First-principles data

| compound | space group | case | theory | remark | result |
|---|---|---|---|---|---|
| monoclinic Mg₅CuO₆ | C2/m | Au replacing Cu (Au_Cu), on 1 of 4 sublattice sites | PBEsol+U | doubtful: a missing or small moment may come from starting with too little spin, or none | net μ_spin per cell 2 μB |
| tetragonal Li₃SbS₄ | I4̄2m | W replacing Sb (W_Sb), on 1 of 8 sublattice sites | r²SCAN | - | net μ_spin per cell 1 μB; largest on-site spin moment 0.525 μB |